When C₅H₁₃Cl₃N₂Mn in P2₁ is calculated with DD-r2SCANH, the theoretical band gap is 7.9 eV.
When ordered Cd₀.₅Mg₀.₅O in Cmc2₁ is calculated with DFT (PBEsol), the GH is 35.56 GPa, the Young's modulus (Voigt–Reuss–Hill average) is 97.18 GPa, the νH is 0.366, the polycrystalline P-wave velocity is 5.592 km s⁻¹ and the vt (polycrystal) is 2.567 km s⁻¹.
We ran r2SCAN-L on HfO in P-62m (-1% uniaxial strain along [11-20]) and found that its electronic density of states near the Fermi level (within about 0.2 eV) is 0.018 states/eV per atom.
We ran PET-OMAD-S (machine-learned potential) on BaLi₂GeS₄ in I4̄2m and found that its formation energy per atom is -1.3 eV atom⁻¹.
When Sc₄TaTiCo₆ in I4/mmm is calculated with r2SCAN meta-GGA (remark: doubtful), the net spin moment is 0.3 Bohr magnetons per atom.
We ran MACE-MPA-0 (machine-learned potential) on Fe₅Ga₂Ge in I4/mmm and found that its formation energy per atom is -0.1 eV atom⁻¹.
We ran HSE06 hybrid DFT on Co₂NiGa in P4/mmm and found that its lowest zone-center optical phonon frequency (negative if imaginary) is 156.5 cm^-1.
We ran rVV10 on Nb₂WReTe₈ in Pmm2 and found that its lowest zone-center optical phonon frequency (negative if imaginary) is 21.96 cm^-1.
We ran RS-DDH+SOC on LuSc₃C₃ in Cc and found that its theoretical band gap is 0.7 eV.
We ran r2SCAN meta-GGA on W₂Nb₂C₃ in C2/m and found that its crystal density is 11.78 g/cc, its average nearest-neighbor distance is 2.132 Å, its lattice parameter a is 10.33 Å, its lattice constant b is 3.094 Å, its lattice parameter c is 5.293 Å and its conventional unit cell angle β is 100.7 degrees.
We ran PBEsol+DMFT on Fe₄AlSi₃ in P4/mmm (biaxial ε∥ = -1.6%, (100) plane) and found that its highest long-lived on-site d-electron moment in the paramagnetic (PM) phase is 0.093 μ_B, its max. d-shell μ_inst is 1.540 μ_B and its quasiparticle mass renormalization is 1.253.
We ran DD-RSH-CAM on GaVO₄ (gallium vanadate) in I4₁/a and found that its theoretical smallest valence-to-conduction band gap at the same k-point is 5.639 eV.
Experiment gives unstrained LaFeO3 (orthorhombic perovskite, Pnma) a saturation moment per atom of 0.0088 μB (single crystal, in a saturating field, weak ferromagnetic moment of canted antiferromagnet, bulk). We ran vdW-DF2 on LaFeO₃ (lanthanum ferrite) in Imma (biaxial ε∥ = +1.6%, (001) plane) and found that its net spin moment is 0.8 Bohr magnetons per atom.
We ran MACE-MPA-0 (machine-learned potential) on Ag₄Sn₃Se₈ in R3̄m (biaxial ε∥ = -1.6%, (112̄0) plane) and found that its strain energy Es is -1.646 meV/atom and its average in-plane normal stress (+ tensile, − compressive) is -1.047 GPa.
When In3AlP2Sb2 in Amm2 is calculated with DFT (PBEsol) (remark: without LO-TO splitting), the highest optical phonon frequency at Γ is 355 cm^-1.
When Ba₆AlBiSb in P6̄ is calculated with SevenNet-0 (machine-learned potential) (remark: doubtful: it relaxed to a cell whose proportions differ from the given one's by over 8%), the B0 is 22 GPa.